DFT results

Ti₃ZrO₈ in P2, +0.8% uniaxial strain along [001] / GFN1-xTB (tight binding) (remark: doubtful) / mean electron mass 4.32 electron masses
TiHfPb₂O₆ in P4/mmm / DFT-PBE (remark: doubtful: the result may have an error that comes from the set-up or the analysis) / mean electron mass 0.26 electron masses